Calculated properties

| Crystal | Space group | Case | Method | Remark | Result |
|---|---|---|---|---|---|
| Sc₂InN₃ | #71 | Ge substitutional on N (site 1 of 2), 1/15 substitution | r2SCAN | - | net spin magnetisation per cell 1 μB; maximum atom-resolved spin moment 0.224 μB |
| zinc chromite (ZnCr₂O₄) | #141 | neutral Li at an interstitial site, 28-atom simulation cell | r2SCAN | doubtful | net spin magnetisation per cell 0.150 μB; maximum atom-resolved spin moment 2.570 μB |
| Bi5SbSe6 | P3m1 | Pb substituting for Bi (site 3 of 5), 1 in 15 | PBE+D3(BJ) | doubtful | net spin magnetisation per cell 0.489 μB; maximum atom-resolved spin moment 0.034 μB |
| WVS₂Se₂ | #156 | neutral antisite Se on the S sublattice (next to 3 V), 24-atom simulation cell | HSEsol | - | net spin magnetisation per cell 3.987 μB; maximum atom-resolved spin moment 1.057 μB |
| ZFO (ZnFe₂O₄) | #141 | neutral antisite Fe on the Zn sublattice, 28-atom simulation cell | PBEsol | doubtful: the moment doesn't fit the electron count, so bands are partly filled on this k-mesh | net spin magnetisation per cell 5 μB; maximum atom-resolved spin moment 3.753 μB |
| ScAlN2 | Cm | Sr substituting for Sc (site 2 of 3), 16.7% Sr | PBEsol | - | net spin magnetisation per cell 1 μB; maximum atom-resolved spin moment 0.277 μB |
| InGaAl₂N₄ | #25 | neutral Ga-site vacancy, 32-atom simulation cell | PBE+D3 | - | net spin magnetisation per cell 3 μB; maximum atom-resolved spin moment 0.655 μB |
| Rb₃Cr₂Cl₉ | #194 | Br substitutional on Cl (4-fold site), 1/18 substitution | LAK | - | net spin magnetisation per cell 12 μB; maximum atom-resolved spin moment 2.922 μB |
| chalcopyrite magnesium silicon nitride | - | neutral antisite Si on the N sublattice, 32-atom simulation cell | LDA | - | net spin magnetisation per cell 0.999 μB; maximum atom-resolved spin moment 0.661 μB |
| YAl₇N₈ | #65 | C substitutional on N (site 2 of 3), with 12.5% carbon | HSE06 | doubtful | net spin magnetisation per cell 0.923 μB |
| TiSiC₂ | #156 | In substitutional on Si (site 3 of 3), with 16.7% indium | r2SCAN | doubtful | net spin magnetisation per cell 0.306 μB; maximum atom-resolved spin moment 0.157 μB |
| CrO3 | Ama2 | neutral O vacancy (site 3 of 3), 32-atom cell | r²SCAN+rVV10 | - | net spin magnetisation per cell 2 μB |